First-principles data

When a missing Na atom in rhombohedral NaDySe2 (space group R-3m, no. 166) is calculated with r2SCAN+rVV10 with HSE06 band edges (remark: further charges may be stable; 4f levels left out), the charge-state transition level (0/−) referenced to the VBM is 0.06 eV and the charge-state transition level (0/−) under the CBM is 2.56 eV. We ran r2SCAN with HSE06 band edges on Nb incorporated on the Mo sublattice in trigonal LiInMo3O8 (space group P3m1, no. 156) and found that its zero-phonon line (ZPL) for hole capture at q = -1 is 1.58 eV, its Franck–Condon shift for hole capture at charge -1 is 0.52 eV, its mean energy of the phonons coupled to hole capture by a centre of charge -1 is 64 meV, its lower bound on the Huang–Rhys factor S for hole capture in charge state -1 is 8.0, its classical nonradiative hole-trapping barrier (defect charge -1 before capture) is 0.55 eV and its PL band maximum ħω_max for radiative capture of a VBM hole in charge state -1 is 1.06 eV. When a Mo-on-W antisite defect in orthorhombic WMoS4 (space group Cmm2, no. 35) (in the growth that favours it most) is calculated with r2SCAN+rVV10 with HSE06 band edges, the E_form (E_F at midgap) is -0.03 eV. When Li incorporated on the Zn sublattice in tetragonal SrZnPF (space group P4/nmm, no. 129) is calculated with r2SCAN with HSE06 band edges, the charge-state transition level (0/−) referenced to the VBM is 0.05 eV and the charge-state transition level (0/−) under the CBM is 1.66 eV. We ran r2SCAN with HSE06 band edges on Cu incorporated on the Be sublattice in B3 beryllium telluride and found that its number of unpaired electrons per defect of charge 0 is 1 and its number of unpaired electrons per defect of charge -1 is 0.00. When monoclinic PdSnS4 (space group C2/m, no. 12) is calculated with r2SCAN+rVV10, the NN Pd–S separation is 2.40 Å and the NN Sn–S separation is 2.55 Å. We ran r2SCAN on the dilute limit of Si doping in ThCr2Si2-type BaRu2As2 (remark: it replaces As) and found that its ΔH_sol at saturation is 0.30 eV and its change in volume on solute incorporation is -0.5 Å³ per solute atom. We ran r2SCAN with HSE06 band edges on F incorporated on the S sublattice in cubic Zn4P6N12S (space group I-43m, no. 217) (in equilibrium with the phases into which the crystal would decompose) (remark: further charges may be stable) and found that its defect formation energy at the valence band maximum (q = +1) is -0.92 eV, its defect formation energy at the valence band maximum (q = 0) is 2.73 eV, its defect formation energy at the valence band maximum (q = -1) is 6.10 eV, its defect formation energy at the valence band maximum (q = -2) is 11.28 eV and its defect formation energy at the valence band maximum (q = -3) is 16.34 eV.